First-principles data

A surface O atom (bonded to 3 Ti, and to Al of the adsorbate; level with the adsorbate-free surface's top heavy atom; one of 2 alike) beside the adsorbed product of the step O-H* + AlMe3 → O-AlMe2* + CH4 on TiN(111) with a complete O monolayer at the would-be N positions and 1/3 ML of H bound to O (adsorption density 1.08 nm⁻²) was studied in r2SCAN+rVV10 (remark: an idealized termination; the product may have lower forms), where its shortest bond length O-Ti equals 2.06 Å, its longest bond length O-Ti equals 2.14 Å and its bond length O-Al (to the adsorbate) equals 1.91 Å.